Computed values

r²SCAN run on Mg4In2Bi (I-42d) finished: E_form = -0.06 eV per atom
r2SCAN+U run on Li5Fe2(CO3)2(PO4)2 (P1) finished: E_form = -2.18 eV per atom
r2SCAN+rVV10 run on C10H5FN2 (P-1) finished: E_form = 0.04 eV per atom
r2SCAN+rVV10 run on (C2H10N2)Br2 (C2/m) finished: E_form = -0.41 eV per atom
r²SCAN run on Ag5PdSe5 (C2/m) finished: E_form = -0.12 eV per atom
r2SCAN+rVV10 run on Rb2EuBr4 (Pbam) finished: E_form = -2.13 eV per atom
r²SCAN run on Ta3Nb5 (P4/mmm) finished: E_form = 0.00 eV per atom
r2SCAN+rVV10 run on Sn2Se3 (R-3m) finished: E_form = -0.43 eV per atom
r2SCAN+rVV10 run on C2H10Ce2F10N2 (C2/c) finished: E_form = -2.00 eV per atom
r2SCAN+rVV10 run on C18H12AuS12 (P-1) finished: E_form = 0.11 eV per atom
r²SCAN run on Co2Mn3S8 (C2/m) finished: E_form = -0.68 eV per atom
r2SCAN+rVV10 run on PaOICl (R3m) finished: E_form = -2.54 eV per atom
r²SCAN run on Fr2RbNbF6 (Fm-3m) finished: E_form = -3.02 eV per atom
r²SCAN run on Y3Ag3SnS8 (R-3m) finished: E_form = -1.31 eV per atom
r²SCAN run on Sc2HfCu (P4/mmm) finished: E_form = -0.08 eV per atom
r²SCAN run on Ca5Pt2Au (I4/mcm) finished: E_form = -0.84 eV per atom
r2SCAN+rVV10 run on EuHAt (P4/nmm) finished: E_form = -1.21 eV per atom
r2SCAN+rVV10 run on C12H12Cl4Cu2N6 (C2/c) finished: E_form = -0.18 eV per atom
r²SCAN run on Ag3Zn2Ga3 (P-1) finished: E_form = 0.06 eV per atom
r2SCAN+U run on Sr2ZrMoO6 (P21/c) finished: E_form = -3.15 eV per atom
r²SCAN run on CaYCuSeS2 (Cmcm) finished: E_form = -1.83 eV per atom
r2SCAN+rVV10 run on GeH3SCl3 (Cm) finished: E_form = -0.59 eV per atom
r²SCAN run on SrNiRuGa2 (I-4m2) finished: E_form = -0.39 eV per atom
r²SCAN run on VCu (P21/m) finished: E_form = 0.06 eV per atom